| Compound | Space group | Functional | Bader partial charge averaged over Y sites [e] | Bader partial charge averaged over Fe sites [e] | Bader partial charge averaged over Sn sites [e] |
|---|---|---|---|---|---|
| Y2FeSn4 | Amm2 | DFT-r2SCAN | 1.60 | -0.29 | -0.73 |